a shorted capacitor of polar (Pca21) Hf0.5Zr0.5O2 (001) between Mo(110) electrodes, 8 cation planes thick, ordered alloy, bcc Mo strained to fit the film, abrupt single-domain model, polarization counted from cubic fluorite, with Sc in place of all the outermost cations and 1/2 O removed for each outermost cation at its top interface, polarized away from the top interface, at the interface that the polarization points toward / r²SCAN+rVV10 (remark: not checked against measurements; the film reconstructed here) / density of atomic contacts across the interface between film-side Zr and electrode-side Mo: 13.9 per nm² / shortest contact distance between film Zr and electrode Mo atoms: 2.81 Å / mean interfacial bond length between film Zr and electrode Mo: 3.20 Å